DFT results

PBEsol run on PbHCl (11-20) surface (space group P6₃/mmc), 3.9-Å-thick slab finished: CBM depth below vacuum = 3.80 eV
PBEsol run on Na₂HCl, thin film exposing the (11-20) face, approx. thickness: 7 Å, orientation: {110} (parent cubic basis), substitution: Br for outermost Cl finished: calculated E_g = 3.31 eV
LDA run on ZrVN₂ (space group R-3m) finished: average DOS within approximately ±0.2 eV of the Fermi level = 0.500 states/eV per atom, mean Fermi velocity ⟨v_F⟩ = 4.323 10⁵ m/s
PET-OMat-S (machine-learned potential) run on FeB-type hafnium monosilicide (001) surface, 7.9-Å-thick slab finished: surface energy σ = 2.21 J/m^2
WC run on simple cubic germanium (111) surface (space group Pm-3m), 7.7-Å-thick slab finished: average DOS within approximately ±0.2 eV of the Fermi level = 0.501 states/eV per atom
HSE06@PBE run on GaAlTeO₆ (100) surface (space group P-42₁m), 9.1-Å-thick slab finished: IP = 9.12 eV
PBEsol run on FeCo₂Ni (110) surface (space group P4/mmm), 6.9-Å-thick slab finished: surface energy σ = 2.78 J/m^2
PBEsol run on HfTiN2 (space group P3m1), O substituting for N (site 4 of 6), 16.7% O finished: average DOS within approximately ±0.4 eV of the Fermi level = 0.378 states/eV per atom
PBEsol run on Ru2SnSeS2 (space group Pc), (010) surface, 18.1 Å film finished: work function φ = 4.37 eV
r²SCAN0 run on Ge₃Si (space group P3m1), As_{Si} (site 3 of 3), 1 of 9 replaced (remark: doubtful: the step to a band edge, which was taken from another method's bands, may not hold here) finished: calculated occupied-unoccupied gap = 0.000 eV
PBE run on WSiC2 (space group P3m1), B substituting for Si (site 2 of 2), 1 in 8 finished: substitution energy E_sub = 1.80 eV
PBE run on SnSb2Te4 (space group R-3m), sheet, 2 layers finished: IP = 4.68 eV